{"compound": "TiO2 (rutile)", "system": "(111) film biaxially strained by 0%, P42/mnm structure, indexed on the parent rutile cell with a ≤ b, single domain, clamped at constant strain, 0 K", "method": "r²SCAN+rVV10 with PBEsol's Born charges and ε∞", "remark": "this method missed its lab check; undoped rutile TiO2 comes out much too soft", "permittivity between fields of ±1 MV/cm (normal to the film)": 254, "polarization induced by 1 MV/cm (normal to the film) [μC/cm²]": 22.44, "energy density stored at 1 MV/cm (normal to the film) [J/cm³]": 9.54}
{"compound": "amorphous In-Ga-Zn oxide (In:Ga:Zn = 2:1:1)", "system": "O atom (bonded to 2 In and 1 Ga at 1.84 to 2.13 Å), defect-free, quenched sample 5", "method": "LAK on r²SCAN geometries", "remark": "such values missed their lab check; a learned potential made the glass", "quadrupole coupling C_Q of ¹⁷O [MHz]": 4.04}
{"compound": "AlN:Ti,C (rock salt, Ti cation fraction 4.17%, C anion fraction 4.17%)", "system": "σ = 0, single SQS configuration, Al46Ti2C2N46", "method": "r²SCAN+rVV10", "volume per cation site [Å³]": 16.66}
{"compound": "Cl-capped silicon (100)-(2×1) surface, one Cl on each atom of the dimers", "system": "reaction Cl* + Ge2H6 → H* + GeH2(GeH3)Cl, 1.18 nm² of surface per supercell", "method": "ωB97M-V//r²SCAN+rVV10", "remark": "not checked against measurements", "reaction energy (from the separated reactants to the adsorbed products) [eV]": -0.06, "reaction energy (from the separated reactants to the separated products) [eV]": 0.22, "desorption energy of the gaseous product [eV]": 0.29}
{"compound": "a free-standing (111) film of 5 cation layers cut from monoclinic (P21/c) Hf0.5Zr0.5O2", "system": "Hf and Zr in alternate planes, with 1 × (3 O replaced by 2 N) on each face per 49 Å² cell", "method": "r²SCAN+rVV10", "remark": "not checked against measurements", "mean bond length of N bound to 4 cations (at the face with the higher vacuum level) [Å]": 2.11, "mean Bader charge of N bound to 4 cations (at the face with the higher vacuum level) [e]": -1.66, "mean bond length of O bound to 2 cations (at the face with the higher vacuum level) [Å]": 2.04, "mean Bader charge of O bound to 2 cations (at the face with the higher vacuum level) [e]": -1.32, "mean bond length of O bound to 3 cations (at the face with the higher vacuum level) [Å]": 2.17, "mean Bader charge of O bound to 3 cations (at the face with the higher vacuum level) [e]": -1.34}
{"compound": "magnesium–argon neutral-atom pair in isolation", "system": "lowest-energy electronic state found", "method": "scalar-relativistic r²SCAN", "highest occupied orbital energy (0.125 Å apart) [eV]": -4.47, "highest occupied orbital energy (0.15 Å apart) [eV]": -4.85, "highest occupied orbital energy (0.2 Å apart) [eV]": -5.30, "highest occupied orbital energy (0.25 Å apart) [eV]": -5.35, "highest occupied orbital energy (0.3 Å apart) [eV]": -4.34, "highest occupied orbital energy (0.35 Å apart) [eV]": -6.15}
{"compound": "baddeleyite-type HfO2", "system": "Ti interstitial, net magnetization 1 μB (q = +3), 0 μB (q = +2)", "method": "HISS + one-dimensional multiphonon theory with HSE06 coupling", "remark": "the spin is unsure; a lower electronic state was found; other routes probably dominate; depends on where the coupling is taken; such values missed their lab check badly, and real capture can be far faster", "direct multiphonon capture cross-section at 300 K (electron capture at charge +3) [cm²]": 1.8e-19}
{"compound": "bare Ir(111) surface", "system": "Cl atom (bonded to Mo) of intact adsorbed MoOCl4, coverage = 0.98/nm2", "method": "r²SCAN+rVV10", "remark": "partly dissociated, with a bond stretched by over 18%; at best metastable, as a reacted form is lower", "bond length Cl-Mo [Å]": 2.29, "height above the adsorbate-free surface's top heavy atom [Å]": 4.4}
{"compound": "pristine W(110)", "system": "reaction Hf(NMe2)4 → Hf(NMe2)3* + NMe2* (Hf(NMe2)4 = tetrakis(dimethylamido)hafnium) at a full inhibitor layer of ethanethiol (bound by EtSH → C2H5S* + ½ H2; 6.1 per nm²), 1.48 nm² of surface per supercell", "method": "rev-vdW-DF2//r²SCAN+rVV10", "remark": "not checked against measurements; from a constrained structure, not a true saddle; the inhibitors move aside, over an unknown barrier", "transition-state energy (relative to the separated reactants) [eV]": 3.61, "activation barrier (from the adsorbed state) [eV]": 4.03, "shift of the transition-state energy by the inhibitor (inhibited less uninhibited surface, each at its best site) [eV]": 6.61}
{"compound": "gas-phase reaction [SbF3]2 → 2 SbF3", "method": "PBE0-D3(BJ)", "remark": "not checked against measurements; the dimer is a loose pair", "dissociation enthalpy at 298 K [kJ/mol]": 40.4, "reaction entropy at 298 K and 1 bar [J/(mol K)]": 146}
{"compound": "gaseous InMeF", "system": "name: fluoro(methyl)indium", "method": "binary-encounter-Bethe (BEB) theory on Hartree-Fock orbitals with an ωB97M-V threshold", "remark": "not checked against measurements", "total electron-impact ionization cross section at 10 eV [Å²]": 0.229, "total electron-impact ionization cross section at 12 eV [Å²]": 0.540, "total electron-impact ionization cross section at 15 eV [Å²]": 1.09, "total electron-impact ionization cross section at 20 eV [Å²]": 2.61, "total electron-impact ionization cross section at 30 eV [Å²]": 4.80, "total electron-impact ionization cross section at 50 eV [Å²]": 6.99}
{"compound": "Si2H6 adsorbed on hydroxylated wurtzite ZnO(10-10), with 3.0 terminal OH, 3.0 bridging OH and 3.0 H2O per nm²", "system": "coverage 0.75 per nm², reacted: split into SiH3 (on O) and SiOH4 (with OH from the surface, unbound), 1 Si-Si bond opened", "method": "RPBE-D3//r²SCAN+rVV10", "remark": "not checked against measurements; electrons probably enter the slab's conduction band, so it's sensitive to the cell and method; other products may be lower", "reactive adsorption energy from the gas (negative if exothermic) [eV]": -0.25}
{"compound": "SiH4 on bare NiSi(010), Miller indices referred to the Pnma cell with b as the short axis", "system": "molecular adsorbate, areal density 0.89 nm⁻²", "method": "r²SCAN+rVV10", "remark": "not checked against measurements; the thin slab distorts; the surface is metastable, as it has a lower form; at best metastable, as a reacted form is lower in r2SCAN+rVV10", "adsorption energy (negative if bound) [eV]": -0.95}
{"compound": "CoSi", "space_group": "P213", "system": "randomly placed interstitial N atoms, 12.0 per 100 lattice sites", "method": "GGA-PBEsol", "remark": "not fully relaxed", "root-mean-square displacement of the atoms from their lattice sites [Å]": 0.27, "largest principal strain against the perfect crystal at equal volume (in any cell, uncertain by up to 2 points) [%]": 1.8, "mean number of Si neighbors of an interstitial": 2.1, "mean number of Co neighbors of an interstitial": 2.4}
{"compound": "amorphous InGaZnO4", "system": "O atom (bonded to 1 In, 1 Ga and 1 Zn; 3.56 Å from the defect) at an O vacancy (charge +2; the missing O was bonded to 1 Ga and 2 Zn; nearest metals Zn at 2.3 Å, Zn at 3.0 Å, Ga at 3.4 Å, Zn at 3.5 Å and Ga at 3.6 Å)", "method": "HSE06 on r²SCAN geometries", "remark": "such values missed their lab check; a learned potential made the glass; includes a lasting rearrangement of the glass", "quadrupole coupling C_Q of ¹⁷O [MHz]": 4.16}
{"compound": "methyl-functionalized amorphous SiO2 (model of SiOCH) with 2.8 Si-CH3/nm² and 1.4 OH/nm²", "system": "iodoethane adsorbed, 1.45 nm² periodic slab, gas held at 10 Pa", "method": "transition-state theory on r²SCAN+rVV10", "remark": "not checked against measurements; one patch of a glass that a learned potential made; the slab may have a lower form", "log10 of the equilibrium fractional coverage by the intact molecule, ignoring reactions (250 °C)": -8.1}
{"compound": "asymmetric 35.4° grain boundary (1 -4 1)/(-11 -4 5) (Σ27) in L12 Al3Sc", "method": "PBEsol + Landauer transport", "remark": "the same calculation in r2SCAN missed its lab check on pure metals' clean boundaries", "specific resistance [fΩ m²]": 1.74, "mean electron reflection probability (incident from the (1 -4 1) grain) [%]": 50.5, "mean electron reflection probability (incident from the (-11 -4 5) grain) [%]": 49.5, "Landauer conductance per area [×10¹⁵ S/m²]": 0.2867}
{"compound": "hydroxylated monoclinic ZrO2(-111), with 4.5 bridging OH per nm²", "system": "reaction O-H* + O-Hf(NMe2)3* → (O)2Hf(NMe2)2* + HNMe2 (later ligand exchange; following O-H* + Hf(NMe2)4 → O-Hf(NMe2)3* + HNMe2; the grafted Hf is bonded to two O of the surface), 1.33 nm² cell", "method": "rev-vdW-DF2//r²SCAN+rVV10", "remark": "not checked against measurements", "reaction energy (to the separated products, at the best site found) [eV]": 0.77}
{"compound": "gaseous Ir(OAc)2⁻", "system": "singlet, anion of: bis(acetato)iridium", "method": "ωB97M-V//ωB97X-D3(BJ)", "electronic energy of the triplet relative to the singlet [eV]": 0.23}
{"compound": "K_i in amorphous Y2O3", "system": "for q = +1, averaged over cells with only the lowest-energy site of each counted", "method": "r2SCAN meta-GGA", "remark": "a learned potential made the glass", "Bader charge of K [e]": 0.77, "net spin moment [μB]": 0}
{"compound": "orthorhombic K2SrIn7", "space_group": "Cmcm", "system": "r²SCAN geometry, a < b < c setting", "method": "r²SCAN + spin-orbit coupling + Boltzmann transport with a constant mean free path", "remark": "the same calculation in r2SCAN missed its lab check", "ordinary weak-field Hall coefficient at 295 K (negative if electron-like) (field along a) [×10⁻¹⁰ m³/C]": -6.55, "ordinary weak-field Hall coefficient at 295 K (negative if electron-like) (field along b) [×10⁻¹⁰ m³/C]": 15.0, "ordinary weak-field Hall coefficient at 295 K (negative if electron-like) (field along c) [×10⁻¹⁰ m³/C]": 12.7, "ordinary weak-field Hall coefficient at 295 K (negative if electron-like) (averaged over directions) [×10⁻¹⁰ m³/C]": 7.02}
{"compound": "hydrogenated a-SiCN containing 39 atom % H (Si36N22C28H54 supercell)", "system": "one CH4 molecule, TS structure at one cell's bottleneck, ring: 12 Si, 5 C, 7 N, center to nearest atom of undisturbed glass: 1.4 Å, shortest contact: H–H 1.85 Å", "method": "r²SCAN+rVV10", "remark": "the glass is a bond-switching model", "harmonic wavenumber of the guest with the glass held still (7th highest mode) [cm-1]": 1360, "harmonic wavenumber of the guest with the glass held still (8th highest mode) [cm-1]": 1360, "harmonic wavenumber of the guest with the glass held still (9th highest mode) [cm-1]": 1340, "harmonic wavenumber of the guest with the glass held still (10th highest mode) [cm-1]": 670, "harmonic wavenumber of the guest with the glass held still (11th highest mode) [cm-1]": 470, "harmonic wavenumber of the guest with the glass held still (12th highest mode) [cm-1]": 370}
{"compound": "monoclinic HfO2(001) on amorphous SiO2", "system": "O atom (bonded to 2 Hf at 1.92 to 1.93 Å with an angle of 139°; 2.3 Å from the defect's centre; 0.3 Å into the monoclinic HfO2 from the interface) at interstitial H (charge -1; 1.2 Å into the monoclinic HfO2 from the interface) in a stack", "method": "HSE06 ΔSCF", "remark": "atoms' shifts narrowly missed their lab check; one small model of the interface", "core-level O 1s binding-energy shift (relative to the mean line inside the monoclinic HfO2 without the defect) [eV]": -1.19}
{"compound": "rock salt Al0.75Sc0.25N with Lu on 12.5% of the cation sites", "system": "stress-free, one quasi-random Al30Sc12Lu6N48 cell", "method": "HSE06 on r²SCAN+rVV10 geometries", "remark": "the same calculation in r2SCAN+rVV10 missed its lab check", "energy relative to the wurtzite phase [meV per formula unit]": 161.7}